Simulation summary

Q: What does DFT (r2SCAN) give for rhombohedral CaCu₄ZnGa₂ (space group No. 166)?
A: The resistivity–mean free path product along the worst axis is 16.7 ×10⁻¹⁶ Ω m².

Task: estimate the DFT (r2SCAN) result for tetragonal Zr₂PdGa₈ (space group No. 123).
Answer: resistivity–mean free path product along the worst axis 31.3 ×10⁻¹⁶ Ω m²

Q: What does DFT (r2SCAN) give for tetragonal SrY₃In₄ (space group No. 123)?
A: The resistivity–mean free path product along the worst axis is 20.9 ×10⁻¹⁶ Ω m².

Q: What does DFT (r2SCAN) give for Hf2Cu2Ga (space group P4/mbm)?
A: The resistivity–mean free path product along the worst axis is 26.8 ×10⁻¹⁶ Ω m².

Task: estimate the r2SCAN+U result for orthorhombic CrIrO₄ (space group No. 65).
Answer: resistivity–mean free path product along the worst axis 27.1 ×10⁻¹⁶ Ω m² and current spin polarisation P -3 %

Q: What does DFT (r2SCAN) give for orthorhombic Hf₄AuZn₃ (space group No. 25)?
A: The resistivity–mean free path product along the worst axis is 43.7 ×10⁻¹⁶ Ω m².

Q: What does DFT (r2SCAN) give for triclinic Ni₂CoSe₄ (space group No. 2)?
A: The resistivity–mean free path product along the worst axis is 50.4 ×10⁻¹⁶ Ω m².

Q: What does DFT (r2SCAN) give for tetragonal MgHf₂Ga₂ (space group No. 127)?
A: The resistivity–mean free path product along the worst axis is 33.3 ×10⁻¹⁶ Ω m².

Q: What does DFT (r2SCAN) give for tetragonal Pd₅SnSb (space group No. 123)?
A: The resistivity–mean free path product along the worst axis is 16.9 ×10⁻¹⁶ Ω m².

Q: What does DFT (r2SCAN) give for orthorhombic Ti₃ZnN (space group No. 63)?
A: The resistivity–mean free path product along the worst axis is 49.5 ×10⁻¹⁶ Ω m².

Q: What does DFT (r2SCAN) give for Hf4Zn (space group I4/mmm)?
A: The resistivity–mean free path product along the worst axis is 25.0 ×10⁻¹⁶ Ω m².

Q: What does DFT (r2SCAN) give for tetragonal La₂TiRh₃P₄ (space group No. 115)?
A: The resistivity–mean free path product along the worst axis is 577 ×10⁻¹⁶ Ω m².

Task: estimate the DFT (r2SCAN) result for Sc3HfRu4 (space group R-3m).
Answer: resistivity–mean free path product along the worst axis 8.74 ×10⁻¹⁶ Ω m²

Q: What does r2SCAN+rVV10 give for tetragonal AuGeSb₂ (space group No. 122)?
A: The resistivity–mean free path product along the worst axis is 24.6 ×10⁻¹⁶ Ω m².

Task: estimate the DFT (r2SCAN) result for tetragonal Y₂CoAuC (space group No. 123).
Answer: resistivity–mean free path product along the worst axis 20.6 ×10⁻¹⁶ Ω m²

Task: estimate the DFT (r2SCAN) result for hexagonal MgAuZn (space group No. 194).
Answer: resistivity–mean free path product along the worst axis 12.5 ×10⁻¹⁶ Ω m²

Task: estimate the DFT (r2SCAN) result for rhombohedral Co₃Al₄ (space group No. 166).
Answer: resistivity–mean free path product along the worst axis 23.4 ×10⁻¹⁶ Ω m²

Q: What does DFT (r2SCAN) give for MgAg2Zn (space group I-4m2)?
A: The resistivity–mean free path product along the worst axis is 16.4 ×10⁻¹⁶ Ω m².

Task: estimate the DFT (r2SCAN) result for orthorhombic FeNi₁₄Zn (space group No. 38).
Answer: resistivity–mean free path product along the worst axis 11.8 ×10⁻¹⁶ Ω m² and current spin polarisation P 71 %

Task: estimate the DFT (r2SCAN) result for hexagonal Pt₂BiTe (space group No. 187).
Answer: resistivity–mean free path product along the worst axis 12.1 ×10⁻¹⁶ Ω m²

Task: estimate the r2SCAN+rVV10 result for rhombohedral Y₈Si₃Te₃S (space group No. 166).
Answer: resistivity–mean free path product along the worst axis 49.5 ×10⁻¹⁶ Ω m²

Q: What does DFT (r2SCAN) give for Ca2Pd4GaSn3 (space group P-4m2)?
A: The resistivity–mean free path product along the worst axis is 21.9 ×10⁻¹⁶ Ω m².

Task: estimate the DFT (r2SCAN) result for tetragonal HgPu₂O₂ (space group No. 139).
Answer: resistivity–mean free path product along the worst axis 88.6 ×10⁻¹⁶ Ω m²

Q: What does r2SCAN+rVV10 give for rhombohedral Y₈Si₃PTe₄ (space group No. 166)?
A: The resistivity–mean free path product along the worst axis is 52.2 ×10⁻¹⁶ Ω m².

Task: estimate the r2SCAN+rVV10 result for hexagonal niobium disulphide (space group No. 187).
Answer: resistivity–mean free path product along the worst axis 123 ×10⁻¹⁶ Ω m² and current spin polarisation P 39 %

Q: What does DFT (r2SCAN) give for orthorhombic ZrRhAl (space group No. 62)?
A: The resistivity–mean free path product along the worst axis is 25.9 ×10⁻¹⁶ Ω m².

Q: What does DFT (r2SCAN) give for rhombohedral Hf₃WAl₈ (space group No. 160)?
A: The resistivity–mean free path product along the worst axis is 21.2 ×10⁻¹⁶ Ω m².

Q: What does DFT (r2SCAN) give for tetragonal Pd₂Cu₅Ag (space group No. 139)?
A: The resistivity–mean free path product along the worst axis is 10.2 ×10⁻¹⁶ Ω m².

Q: What does DFT (r2SCAN) give for Sc5Rh4Pt (space group P4/mmm)?
A: The resistivity–mean free path product along the worst axis is 19.1 ×10⁻¹⁶ Ω m².

Task: estimate the DFT (r2SCAN) result for hexagonal Sc₃MnIn₃Ge₂ (space group No. 189).
Answer: resistivity–mean free path product along the worst axis 47.9 ×10⁻¹⁶ Ω m²

Task: estimate the DFT (r2SCAN) result for hexagonal EuCo₂Al₉ (space group No. 191).
Answer: resistivity–mean free path product along the worst axis 39.5 ×10⁻¹⁶ Ω m² and current spin polarisation P -9 %

Q: What does DFT (r2SCAN) give for hexagonal LaNi₅H₇ (space group No. 186)?
A: The resistivity–mean free path product along the worst axis is 34.9 ×10⁻¹⁶ Ω m².